Simulation summary

compound; case; functional; remark; ¹¹⁵In quadrupole coupling C_Q (eQV_zz/h) [MHz]
InGaZnO4 in a low-density amorphous state at 5.24 g/cm³; In atom (bonded to 5 O at 2.02 to 2.57 Å), defect-free, quenched sample 1; HSE06 on r2SCAN geometries; "such values missed their lab check, which had only other elements; a learned potential made the glass"; 276